With HSE06 on r2SCAN geometries, we obtain for an O atom (bonded to 2 In and 1 Ga; 2.61 Å from the defect) at interstitial H (charge -1; as a hydroxyl; nearest metals In at 2.5 Å, Ga at 2.5 Å, Ga at 2.6 Å, Zn at 2.6 Å and In at 3.1 Å) in amorphous InGaZnO4 of low density (5.53 g/cm³) (remark: such values missed their lab check; a learned potential made the glass; metals trap two of the electrons, and in HSE06 such forms are almost never as stable as charge +1; includes a lasting rearrangement of the glass) a NQCC C_Q for ¹⁷O of 5.44 MHz.